{"compound": "bare Ru(0001) compared with β-Si₃N₄(0001) terminated by 6.0 OH and 6.0 NH groups per nm²", "system": "initial uptake of tricarbonyl(trimethylenemethane)ruthenium after the inhibitor acetic acid (100 Pa; a full layer wherever it stays), precursor partial pressure 10 Pa", "method": "transition-state theory on rev-vdW-DF2//r2SCAN+rVV10 (no better than guessing on published processes)", "remark": "this method missed its lab check on sticking probabilities; first steps on ideal surfaces, not a film's selectivity; the slab has a lower form; this approach missed its lab check on selectivity; uptake on Ru(0001) is rough; uptake on hydroxylated Si3N4 may be too low", "decimal log of the ratio of uptake rates on Ru(0001) and on OH-terminated Si₃N₄ at 150 °C": -14.6}